{"compound": "cubic Y₂O₃", "space_group": "#206", "system": "Fe_Y defect, charge -2, spin 3/2, on the Y site with 6 O at a mean 2.28 Å, about C1 symmetry, nucleus: O with 4 Y at 2.23 to 2.29 Å, 3.57 Å from the atom with the most spin", "method": "r2SCAN on HSE06 geometries", "CQ(¹⁷O) [MHz]": -0.84, "N↑ − N↓ in the atom's Voronoi cell [electrons]": -0.022}
{"compound": "α-Al2O3", "space_group": "R-3c", "system": "Ca on Al's site next to F on O's site, charge +1, spin 1/2, about C1 symmetry, nucleus: O with 4 Al at 1.87 to 2.17 Å and 1 O at 2.12 Å, with the most spin", "method": "r2SCAN on HSE06 geometries", "CQ(¹⁷O) [MHz]": -7.22, "N↑ − N↓ in the atom's Voronoi cell [electrons]": 0.439}
{"compound": "HfZrO₄ (hafnium zirconium oxide)", "space_group": "#7", "system": "Al_Zr–Al_Zr center, polar orthorhombic phase, Hf and Zr in alternate (001) planes, charge -1, spin 1/2, about C1 symmetry, nucleus: O with 1 Al at 1.86 Å, 1 Hf at 2.14 Å and 1 Zr at 2.29 Å, 2.85 Å from the atom with the most spin", "method": "r2SCAN on HSE06 geometries", "remark": "this charge is never the stable one", "CQ(¹⁷O) [MHz]": 2.30, "N↑ − N↓ in the atom's Voronoi cell [electrons]": 0.042}
{"compound": "monoclinic ZrO₂", "space_group": "#14", "system": "Ta_Zr defect, charge 0, spin 1/2, about C1 symmetry, nucleus: O with 1 Ta at 2.12 Å and 3 Zr at 2.16 to 2.27 Å, 2.12 Å from the atom with the most spin", "method": "HSE06", "remark": "the sign means little, as η is near 1", "CQ(¹⁷O) [MHz]": 1.10, "η": 0.97}
{"compound": "HfO₂ (hafnium oxide)", "space_group": "#29", "system": "Ta_Hf–Sc_Hf center, charge +1, spin 1/2, about C1 symmetry, nucleus: O with 2 Hf at 2.02 to 2.12 Å and 1 Sc at 2.14 Å, 2.67 Å from the atom with the most spin", "method": "HSE06", "remark": "the electron may be partly the host's own; the sign means little, as η is near 1", "CQ(¹⁷O) [MHz]": -1.12, "η": 0.92}
{"compound": "ZnO (zinc oxide)", "system": "S_O–Cu_Zn center, charge 0, spin 1/2, about Cs symmetry, nucleus: O with 4 Zn at 1.98 to 1.99 Å, 2.85 Å from the atom with the most spin", "method": "r2SCAN on HSE06 geometries", "CQ(¹⁷O) [MHz]": 0.43, "N↑ − N↓ in the atom's Voronoi cell [electrons]": 0.008}
{"compound": "rutile SnO₂", "space_group": "#136", "system": "Co_Sn defect, charge +1, spin 1, about C2v symmetry, nucleus: O with 1 Co at 1.81 Å and 2 Sn at 2.13 Å, 1.81 Å from the atom with the most spin", "method": "r2SCAN on HSE06 geometries", "remark": "the ground state is unsure", "CQ(¹⁷O) [MHz]": -5.91, "N↑ − N↓ in the atom's Voronoi cell [electrons]": 0.101}
{"compound": "α-quartz SiO2", "space_group": "P3221", "system": "F on O's site next to Zr on Si's site, charge 0, spin 1/2, about C1 symmetry, nucleus: O with 2 Si at 1.62 Å, 3.36 Å from the atom with the most spin", "method": "r2SCAN on HSE06 geometries", "remark": "this charge is never the stable one", "CQ(¹⁷O) [MHz]": -5.38, "N↑ − N↓ in the atom's Voronoi cell [electrons]": 0.071}
{"compound": "α-quartz GeO₂", "system": "F_O–F_O center, charge -1, spin 1/2, about C1 symmetry, nucleus: O with 2 Ge at 1.72 to 1.82 Å, 4.06 Å from the atom with the most spin", "method": "r2SCAN on HSE06 geometries", "remark": "this charge is never the stable one", "CQ(¹⁷O) [MHz]": -6.28, "N↑ − N↓ in the atom's Voronoi cell [electrons]": 0.072}
{"compound": "ZrSiO₄", "space_group": "#141", "system": "V_O defect, charge +1, spin 1/2, about Cs symmetry, nucleus: O with 1 Si at 1.66 Å and 2 Zr at 2.16 to 2.27 Å, 3.92 Å from the atom with the most spin", "method": "HSE06", "remark": "this charge is never the stable one; the sign means little, as η is near 1", "CQ(¹⁷O) [MHz]": 3.59, "η": 0.91}
{"compound": "HfSiO₄", "space_group": "#141", "system": "Y_Hf–Al_Si center, charge -1, spin 1/2, about Cs symmetry, nucleus: O with 1 Si at 1.63 Å and 2 Hf at 2.11 to 2.29 Å, 2.73 Å from the atom with the most spin, mean of 2 alike", "method": "r2SCAN on HSE06 geometries", "CQ(¹⁷O) [MHz]": 2.69, "N↑ − N↓ in the atom's Voronoi cell [electrons]": 0.042}
{"compound": "MgO (magnesium oxide)", "system": "Hᵢ–N_O center, charge -1, spin 1/2, about Cs symmetry, nucleus: O with 1 H at 1.91 Å and 6 Mg at 2.02 to 2.26 Å, 1.91 Å from the atom with the most spin, mean of 2 alike", "method": "r2SCAN on HSE06 geometries", "remark": "this charge is never the stable one; the sign means little, as η is near 1", "CQ(¹⁷O) [MHz]": 0.70}
{"compound": "beta-Ga2O3", "space_group": "C2/m", "system": "Ge on Ga's site next to Zn on Ga's site, charge +1, spin 1/2, on the Ga site with 4 O at a mean 1.84 Å and the Ga site with 4 O at a mean 1.84 Å, about C1 symmetry, nucleus: O with 2 Ga at 1.91 to 2.03 Å and 1 Zn at 2.01 Å, with the most spin", "method": "r2SCAN on HSE06 geometries", "CQ(¹⁷O) [MHz]": -7.41, "N↑ − N↓ in the atom's Voronoi cell [electrons]": 0.617}
{"compound": "hexagonal La2O3", "space_group": "P-3m1", "system": "Ge on La's site next to interstitial O, charge 0, spin 1/2, about C1 symmetry, nucleus: O with 4 La at 2.31 to 2.62 Å, part of the defect, 5.65 Å from the atom with the most spin", "method": "r2SCAN on HSE06 geometries", "remark": "this charge is never the stable one", "CQ(¹⁷O) [MHz]": -1.46, "N↑ − N↓ in the atom's Voronoi cell [electrons]": 0.000}